DFT results

Q: What does DFT (r2SCAN) give for B_N–O_N in h-BN (expt. lattice, Q = -1) (remark: such values missed their lab check)?
A: The N 1s BE shift vs. defect-free bulk in the initial-state approximation (single atom 3.8 Å from the defect centre, higher-valued of 2 environments at this distance) is -0.04 eV and the N 1s binding energy shift relative to defect-free bulk in the initial-state approximation (single atom 3.9 Å from the defect centre) is -1.65 eV.